Computed values

We ran r2SCAN on trigonal LaZn<sub>2</sub>As<sub>2</sub> (No. 164) and found that its total magnetic moment per atom is 0.00 μ_B/atom.
We ran r2SCAN on trigonal Li<sub>3</sub>SnP<sub>2</sub> (No. 164) and found that its total magnetic moment per atom is 0.00 μ_B/atom.
When rhombohedral CaNi<sub>3</sub> (No. 166) is calculated with PBEsol, the total magnetic moment per atom is 0.19 μ_B/atom.
We ran vdW-DF-cx on Ca2PaN2 (P-3m1) and found that its total magnetic moment per atom is 0.00 μ_B/atom.